{"formula": "Ru2CoNi", "sg": "Pmmm", "case": "(110) surface, 4.2 Å film", "xc": "GGA-PBE", "remark": "doubtful: it includes the strain energy of another functional's geometry", "surface energy γ [J/m^2]": 2.00}